First-principles data

Formula  System  Theory  Remark  Most negative segregation energy from an interstitial site in bulk NiAl (negative if segregation is favoured) [eV]
NiAl(110)/WC-type TaN(0001) CSL heterointerface (Ta-terminated TaN) with interstitial N  1 solute per 1.51 nm², 13:20 surface unit cell match, twist angle 16.1°, TaN strain 1.5% and -0.6%  DFT-PBEsol  not checked against measurements; an idealized interface, with no sites tried inside the TaN  -2.80
interstitial B at the Σ7 (321)[-111] symmetric tilt grain boundary in CsCl-type NiAl  one solute atom per 0.92 nm²  DFT-PBEsol  not checked against measurements  -2.72
interstitial O at the coincidence interface of NiAl(110) with bcc Ta(110)  Γ = 1/0.70 atoms/nm², 2:3 interface supercell, twisted by 0°, Ta lattice strained 0.1% and 0.1%  RPBE  not checked against measurements; an idealized interface, with no sites tried inside the Ta  -3.40